Computed values

We ran r²SCAN+rVV10 on a T-phase (P42/nmc) HfO2 (101) film with 5 layers of metal ions and vacuum on both sides (hkl in the 3.6 × 3.6 × 5.2 Å cell setting, 3 H2O/45 Å² adsorbed on each face) (remark: this method missed its lab check; it may have no barrier to the lower form; only metastable) and found that its surface energy (mean of both faces, relative to the crystal and free H2O at 0 K) is 0.0 J/m² and its average adsorption energy E_ads per H2O molecule, referenced to the clean slab (negative if favourable) is -1.419 eV.